Computed values

r2SCAN+D3(BJ) predicts that a Zr atom occupying a Ti lattice site (Zr(Ti)) in TiMoGe4 (titanium molybdenum germanide) (space group C2/m, No. 12) (1 in 6) has a N(E) within ~0.4 eV of E_F of 0.355 states/eV per atom.